{"formula": "Ru3AlSi2", "sg": "Pmma, #51", "xc": "r2SCAN", "crystal density [g/cm³]": 8.46, "energy above the convex hull of competing phases [meV atom⁻¹]": -3, "cohesion energy [eV per atom]": 6.05, "DOS at E_F [per eV per atom]": 0.17}